First-principles data

Ni6Pd2N [Fm-3m] was studied in r²SCAN, where its electrons per atom (filled shells, Ni 3d) equals 8.7, its band centre from the Fermi level (filled shells, Ni 3d) equals -2.03 eV, its electrons per atom (filled shells, Pd 4d) equals 9.4, its band centre from the Fermi level (filled shells, Pd 4d) equals -3.17 eV, its electrons per atom (filled shells, N 2p) equals 4.3 and its band centre from the Fermi level (filled shells, N 2p) equals -6.71 eV.

LaAcNpN4 [I4mm] was studied in r²SCAN, where its volume equals 17 Å³ per atom.

RbK2OsO4 [I-4m2] was studied in r²SCAN, where its distance to the next valence band of its spin equals 1.60 eV.

tetragonal AISe was studied in HSE, where its calculated band gap equals 0.9 eV. Measurements on AgInSe2 (I-42d) find a band gap of 1.18 eV.

La3YBi2 [P-4m2] was studied in r2SCAN+rVV10, where its states at the Fermi level per eV per atom of its element (La 5d) equals 0.92, its states at the Fermi level per eV per atom of its element (La 4f) equals 0.078, its states at the Fermi level per eV per atom of its element (Y 4d) equals 0.90, its states at the Fermi level per eV per atom of its element (Bi 6s) equals 0.009 and its states at the Fermi level per eV per atom of its element (Bi 6p) equals 0.13.

AgAuSn [R-3m] was studied in r²SCAN, where its calculated band gap equals 0.0 eV.

Hf4Nb2Al3C3 [C2/c] was studied in r²SCAN, where its formation energy equals -0.7 eV per atom.

Within r²SCAN, MgPd2Ga4 [P42/mnm] is found to have a states at the Fermi level of 0.31 per eV per atom.

Zr2Zn2In [P4/mbm] was studied in r²SCAN, where its calculated band gap equals 0.0 eV.

Hf5FeCo4 [P4/mmm] was studied in r²SCAN, where its shear modulus equals 82.9 GPa, its Young's modulus equals 210 GPa, its Poisson ratio equals 0.27, its density equals 12.4 g/cm³, its hydrostatic bulk modulus equals 152 GPa and its universal anisotropy index equals 0.03.

manganese monogermanide [P6_3/mmc] was studied in r²SCAN (remark: metallic, and in good metals electrons carry most of the heat), where its bulk over shear modulus equals 2.22, its longitudinal sound speed equals 4.79 km/s, its transverse sound speed equals 2.54 km/s, its mean sound speed equals 2.84 km/s, its Debye temperature equals 334 K and its minimum lattice thermal conductivity equals 0.86 W/(m K).

YNpAs2 [P4/mmm] was studied in r²SCAN, where its sizes of spin moments (with spin-orbit coupling, Np) equals 3.41 μB.

Within r2SCAN+U, AgFeV2O7 [P-1] is found to have a mean electron effective mass of 4.60 electron masses.

SrMg4Ag [Pmma] was studied in r²SCAN, where its interband ε2 (3 eV) equals 4.5 and its interband ε2 (5 eV) equals 1.7.

SrCa2In2Ge [Cmcm] was studied in r²SCAN, where its quadrupole coupling size (Ca) equals 0.687 MHz, its highest NQR line (Ca) equals 0.146 MHz, its field gradient Vzz (In) equals -9.79 ×10²¹ V/m², its field gradient's asymmetry (In) equals 0.48, its quadrupole coupling size (In) equals 183 MHz and its highest NQR line (In) equals 29.9 MHz.

BaRhCuSb2 [P4/nmm] was studied in r²SCAN, where its bulk modulus equals 78 GPa.